* hexagonal BN, uniaxial [1-100] strain of +1.5%: HSE06 calculated band gap 4.71 eV [lab value: unstrained BN (hexagonal, P63/mmc): band gap = 5.96 eV (quasi-direct)]
* zinc-blende Si0.5Ge0.5, uniaxial [001] strain of -1%: OFR2 calculated band gap 0.51 eV [lab value: Si0.5Ge0.5 (alloy, amorphous): optical gap = 1.43 eV (film, hydrogenated a-Si,Ge:H, about 50 at.% Ge, magnetron sputtered, Tauc plot)]
* Rb3K2AgSb2 in R-3m: evGW0@r2SCAN calculated band gap 1.87 eV
* orthorhombic ordered In0.25Ga0.75P0.25As0.75 in Pmm2, orthorhombic: TM calculated band gap 0.61 eV
* hexagonal MgS in P6_3mc, hexagonal, initial space group P63mc: DD-r2SCANH calculated band gap 5.71 eV
* monoclinic C2H12B2N2 in P2_1/c, monoclinic: r2SCAN+D3(BJ) calculated band gap 6.66 eV
* delafossite LaCuO2 in R-3m, +3% biaxial strain in the (11-20) plane, other dimensions held: r2SCAN0 calculated band gap 4.81 eV
* tetragonal Ba2SrFeO6 in I4/m, tetragonal: r2SCAN+SOC calculated band gap 0.00 eV
* SrB2O4 in Cccm, on the lattice of CaB2O4: SCAN calculated band gap 6.26 eV
* orthorhombic ordered In1.5Al0.5NAs in Pmm2, orthorhombic: HSE06 calculated band gap 0.00 eV
* K2CdGe in Cmcm, at 3 GPa: HSE06 calculated band gap 0.31 eV
* Sr3Mg2Bi4 in C2/m: r2SCAN calculated band gap 0.00 eV
* tetragonal Pd9Ni2Te in P4/mmm, tetragonal: HSE06 calculated band gap 0.00 eV
* trigonal CaMgCo2Si2 in P-3m1, trigonal, at 6 gigapascals: PBEsol calculated band gap 0.00 eV
* rhombohedral ordered InP0.2As0.8 in R-3m, rhombohedral: HSE06 calculated band gap 0.00 eV
* VNi in Amm2: PBEsol calculated band gap 0.00 eV
* Fe7Mn in Pmmm: PBEsol calculated band gap 0.00 eV
* AgMnS2 in R3m, on the lattice of AgMnSe2: PBEsol+DMFT calculated band gap 0.00 eV
* monoclinic CoSe2 in C2/m, monoclinic: mTASK calculated band gap 0.00 eV [lab value: CoSe2 (phase not stated): band gap = 0 eV (a metal, no gap)]
* rhombohedral Ga4BP5 in R3m, rhombohedral: r2SCAN calculated band gap 0.95 eV
* cubic Cs2RbLaF6 in Fm-3m, cubic: CAM-B3LYP calculated band gap 10.70 eV
* tetragonal BaAl2HfO6 in P4/mmm, tetragonal: DSH calculated band gap 4.17 eV
* rhombohedral Hg3Be2Se4Te in R3m, rhombohedral: HISS calculated band gap 0.17 eV
* monoclinic Pd5Zn in C2/m, monoclinic: r2SCAN calculated band gap 0.00 eV
* orthorhombic Ta3PbC in Cmcm, orthorhombic: PBEsol calculated band gap 0.00 eV
* NiCu3Al in I4mm, at 7.5 GPa: LDA calculated band gap 0.00 eV
* monoclinic ordered WTe1.75S0.25 in Pm, monoclinic, +1.5% isotropic strain within the (001) plane: r2SCAN+D3(BJ) calculated band gap 0.00 eV
* LaCrB4 in Cmmm: LDA calculated band gap 0.00 eV
* tetragonal PdHgIn4 in P4/mmm, tetragonal: HSE06 calculated band gap 0.00 eV
* tetragonal ordered Al0.25In0.5Ga0.25N in I-4, tetragonal: HSE06 calculated band gap 2.08 eV
* monoclinic GeBiSbSe4 in Cm, monoclinic: r2SCAN calculated band gap 0.27 eV
* rock-salt TlCl: DD-r2SCANH calculated band gap 3.63 eV [lab value: TlCl (CsCl structure, Pm-3m): band gap = 3.25 eV (4.2 K, indirect, X6+ to R6-)]